Compound  Space group  System  Functional  Remark  Result
α-quartz SiO<sub>2</sub>  #154  complex of O-site F and an O-site vacancy, spin state with total moment 1 μB for defect charge +2 and 0 μB for defect charge +1, metastable form of the defect at charge +1  HISS  one charge is never the lowest (negative U); the pair isn't bound at some charges  ΔQ (+2/+1) 3.72 amu^½ Å; max. atomic displacement, +2/+1 0.56 Å
the gas-phase silylation MoF5 + SiH2Cl2 → Mo(SiHCl2)F4 + HF  -  -  ωB97X-D3(BJ)  -  distance between the Mo and F atoms of the reacting bond in the first reactant 1.81 Å; first-reactant Mayer bond order for the Mo–F bond that undergoes reaction 0.96; Hirshfeld charge q_Mo in reactant 1 1.08 e; length of the hydrogen–silicon bond that reacts in the second reactant 1.47 Å; Mayer's bond order for the reacting hydrogen-silicon bond in the second-listed reactant 0.94
rutile GeO2  P42/mnm  N on O's site next to N on O's site, charge 0, spin 1, about C2h symmetry, nucleus: Ge with 5 O at 1.86 to 1.92 Å and 1 N at 1.91 Å, 1.91 Å from the atom with the most spin, mean of 4 alike  hybrid DFT (HSE06)  the isotropic part lacks core polarization  ⁷³Ge Fermi contact hyperfine interaction 9.69 MHz; b(⁷³Ge) (hyperfine tensor with A∥ = a + 2b) 0.24 MHz
reaction Ir(hfac)(CO)<sub>2</sub>* → Ir(CF<sub>3</sub>C(O)CC(CF<sub>3</sub>)O)(CO)<sub>2</sub>* + H* on Ir(111) precovered with 4.3 C<sub>2</sub>H<sub>5</sub> per nm²  -  1.61 nm² cell, hfac: hexafluoroacetylacetonate  harmonic transition-state theory on r²SCAN+rVV10//rev-vdW-DF2  the same calculation in rev-vdW-DF2 missed its lab check on clean surfaces' barriers; the barrier may be too high, as the path starts above the reactants' lowest state; may be too fast, as any rise to the separated fragments isn't counted  decadic logarithm of the forward rate coefficient in s⁻¹ at 200 °C -0.4; decadic logarithm of the forward rate coefficient in s⁻¹ at 300 °C 1.9; decadic logarithm of the forward rate coefficient in s⁻¹ at 400 °C 3.5
gaseous Cu(C10H12NO)2 (C10H12NO has SMILES CC(C)N=c1cccccc1[O-])  -  from the crystal with space group P41212, 4 formula units per primitive cell  r²SCAN on an unrelaxed geometry taken from a crystal  -  relative energy of the S = 3/2 state with respect to the S = 1/2 state 202 kJ mol⁻¹
A-La<sub>2</sub>O<sub>3</sub>  -  La-site Ni, total magnetic moment 1 μB for q = -2 and 0 μB for q = -3  HISS  it has rearranged away from the named sites; a lower electronic state was found; such values missed their lab check  vertical photoionization energy for electron emission from charge state -3 1.86 eV
amorphous oxide with a metal composition of In:Ga:Zn = 2:1:3  -  H atom (of a hydroxyl; nearest O at 0.971 and 2.03 Å; its O has Zn at 2.01 Å (which has 5 O), Zn at 2.01 Å (4 O), Zn at 2.02 Å (4 O)) at interstitial H (charge +1; as a hydroxyl; nearest metals Zn at 2.2 Å, Zn at 2.4 Å, Zn at 2.4 Å, Zn at 2.5 Å and Zn at 3.2 Å)  HSE06 on r²SCAN geometries  such values missed their lab check, which had only other elements; a learned potential made the glass; includes a lasting rearrangement of the glass  ²H quadrupole coupling constant C_Q 0.282 MHz; η<sub>Q</sub> 0.02
polar orthorhombic (Pca21) ZrO2 with N on 1.56% of the anion sites and F on 1.56% of the anion sites  -  stress-free, Zr32O62NF cell, lowest unconstrained path found for polarization reversal in 32 formula units  HSE06 on r²SCAN+rVV10 geometries  -  calculated E<sub>gap</sub> (at the transition state) 5.44 eV
reactant complex of the gas-phase oxidative addition Rh(hfac)(CO) + CH3OH → RhH(CH3O)(hfac)(CO)  -  singlet; hfac: hexafluoroacetylacetonate  PW6B95-D3(BJ)//ωB97X-D3(BJ)  not checked against measurements  H − H(separated reactants) at 298 K -117.0 kJ mol⁻¹
trigonal Cu<sub>2</sub>Al<sub>3</sub>  #164  suspended (10-10)-oriented film, 0.78 nm in thickness,, conduction along [0001] at 300 K, 7 layers of atoms, each face ending in aluminum  DFT (r2SCAN)  not checked against measurements  ballistic electrical conductance per unit width with a rigid -0.2 eV shift of the Fermi level 4.95 G₀/nm; ballistic electrical conductance per unit width with a rigid -0.1 eV shift of the Fermi level 4.98 G₀/nm; ballistic electrical conductance per unit width with a rigid +0.1 eV shift of the Fermi level 4.97 G₀/nm; ballistic electrical conductance per unit width with a rigid +0.2 eV shift of the Fermi level 4.74 G₀/nm
θ-Al2O3  C2/m  Hf on Al's site next to Si on Al's site, charge +1, spin 1/2, on the Al site with 4 O at a mean 1.77 Å and the Al site with 6 O at a mean 1.93 Å, about Cs symmetry, nucleus: O with 2 Al at 1.76 to 1.81 Å and 1 Hf at 2.04 Å, 2.04 Å from the atom with the most spin, mean of 2 alike  PBEsol on HSE06 geometries  this charge is never the stable one  ¹⁷O Fermi contact term -31.1 MHz; ¹⁷O anisotropic hfi parameter (A∥ − a)/2 -7.36 MHz; eQV_zz/h at the ¹⁷O nucleus -1.31 MHz; integrated spin magnetization in the atom's Voronoi volume 0.072 electrons
gaseous MoF5(NiPr2)  -  name: (diisopropylamido)pentafluoromolybdenum  PBE0-D3(BJ)//ωB97X-D3(BJ)  not checked against measurements  vertical ionization potential 9.77 eV; vertical first electron affinity 2.89 eV; adiabatic electron affinity (EA_a) 3.33 eV; vertical electron detachment energy of the anion 3.63 eV
single Ta adatom on clean NiAl(110)  -  -  r²SCAN+rVV10  -  shortest distance to an Ni atom at the most stable adsorption site 2.30 Å; elevation above the unadsorbed surface's outermost atom at the energetically lowest site 1.49 Å; Bader charge at the most stable site -0.22 e; abs(m<sub>s</sub>) of the adatom from Hirshfeld partitioning, lowest-energy adsorption site 0.00 μB
a-InZnO (In:Zn = 1:1)  -  O atom (bonded to 2 In and 2 Zn; 3.97 Å from the defect) at an O vacancy with one H 4.2 Å away (charge +1; as H on metal; the missing O was bonded to 3 In and 1 Zn; the metals nearest to the vacant site are In at 2.0 Å, In at 2.3 Å, In at 2.5 Å, Zn at 2.6 Å and Zn at 2.6 Å)  HSE06 on r²SCAN geometries  such values missed their lab check; a learned potential made the glass  ¹⁷O quadrupole coupling constant (C_Q) 2.89 MHz
amorphous In-Ga-Zn oxide (In:Ga:Zn = 1:1:2)  -  In atom (bonded to 5 O; to 6 O without the defect; 2.36 Å from the defect) at an O vacancy (charge +2; the missing O was bonded to 2 In and 2 Zn; nearest metals Zn at 2.3 Å, In at 2.3 Å, In at 2.4 Å, Zn at 2.9 Å and Zn at 3.2 Å)  HSE06 on r²SCAN geometries  such values missed their lab check, which had only other elements; a learned potential made the glass; includes a lasting rearrangement of the glass  ¹¹⁵In NQCC (C_Q) 226 MHz
gas-phase RhCl(PF3)2 + Al(C2H5)3 ligand-exchange product complex before dissociation into Rh(C2H5)(PF3)2 and Al(C2H5)2Cl  -  singlet spin state  ωB97X-D3(BJ)  -  aluminum–chlorine distance for the bond that the reaction forms 2.13 Å; MBO of the Al–Cl bond that forms in the reaction 1.11